Calculated properties

According to binary-encounter-Bethe (BEB) theory on G0W0 levels//ωB97X-D3(BJ), gaseous ZnCp (name: (cyclopentadienyl)zinc) (remark: not checked against measurements) has an electron energy at the peak of the ionization cross section of 74 eV. According to binary-encounter-Bethe (BEB) theory on G0W0 levels//ωB97X-D3(BJ), gaseous In(CF3)3 (name: tris(trifluoromethyl)indium) (remark: not checked against measurements) has an electron energy at the peak of the ionization cross section of 116 eV. According to binary-encounter-Bethe (BEB) theory on G0W0 levels//ωB97X-D3(BJ), gaseous GaCl3(OH2) (name: aquatrichlorogallium) (remark: not checked against measurements) has an electron energy at the peak of the ionization cross section of 74 eV. According to binary-encounter-Bethe (BEB) theory on G0W0 levels//ωB97X-D3(BJ), gaseous Zn(NiPr2) (name: (diisopropylamido)zinc) (remark: not checked against measurements) has an electron energy at the peak of the ionization cross section of 76 eV. At the binary-encounter-Bethe (BEB) theory on G0W0 levels//ωB97X-D3(BJ) level, gaseous GeMeBr3 (name: tribromo(methyl)germane) (remark: not checked against measurements) shows an electron energy at the peak of the ionization cross section of 62 eV. According to binary-encounter-Bethe (BEB) theory on G0W0 levels//ωB97X-D3(BJ), gaseous GeH2(OH) (name: dihydrido(hydroxo)germanium) (remark: not checked against measurements) has an electron energy at the peak of the ionization cross section of 70 eV. At the binary-encounter-Bethe (BEB) theory on G0W0 levels//ωB97X-D3(BJ) level, gaseous SF2Br (name: bromodifluorosulfur) (remark: not checked against measurements) shows an electron energy at the peak of the ionization cross section of 86 eV. At the binary-encounter-Bethe (BEB) theory on G0W0 levels//ωB97X-D3(BJ) level, gaseous Ga(CF3)2 (name: bis(trifluoromethyl)gallium) (remark: not checked against measurements) shows an electron energy at the peak of the ionization cross section of 113 eV. According to binary-encounter-Bethe (BEB) theory on G0W0 levels//ωB97X-D3(BJ), gaseous AlCl2(PH3) (name: dichloro(phosphine)aluminium) (remark: not checked against measurements) has an electron energy at the peak of the ionization cross section of 61 eV. At the binary-encounter-Bethe (BEB) theory on G0W0 levels//ωB97X-D3(BJ) level, gaseous GaMe(NH2) (name: amido(methyl)gallium) (remark: not checked against measurements) shows an electron energy at the peak of the ionization cross section of 72 eV. According to binary-encounter-Bethe (BEB) theory on G0W0 levels//ωB97X-D3(BJ), gaseous Si(nPr)(OMe)3 (name: trimethoxy(propyl)silane) (remark: not checked against measurements) has an electron energy at the peak of the ionization cross section of 78 eV. At the binary-encounter-Bethe (BEB) theory on G0W0 levels//ωB97X-D3(BJ) level, gaseous AlH(PH3) (name: hydrido(phosphine)aluminium) (remark: not checked against measurements) shows an electron energy at the peak of the ionization cross section of 49 eV. At the binary-encounter-Bethe (BEB) theory on G0W0 levels//ωB97X-D3(BJ) level, gaseous SiF3Br (name: bromotrifluorosilane) (remark: not checked against measurements) shows an electron energy at the peak of the ionization cross section of 92 eV. According to binary-encounter-Bethe (BEB) theory on G0W0 levels//ωB97X-D3(BJ), gaseous (CH2SiH2)3 (name: 1,3,5-trisilacyclohexane) (remark: not checked against measurements) has an electron energy at the peak of the ionization cross section of 64 eV. According to binary-encounter-Bethe (BEB) theory on G0W0 levels//ωB97X-D3(BJ), gaseous ZnH(CF3) (name: hydrido(trifluoromethyl)zinc) (remark: not checked against measurements) has an electron energy at the peak of the ionization cross section of 114 eV. At the binary-encounter-Bethe (BEB) theory on G0W0 levels//ωB97X-D3(BJ) level, gaseous SiH3(vinyl) (name: vinylsilane) (remark: not checked against measurements) shows an electron energy at the peak of the ionization cross section of 66 eV.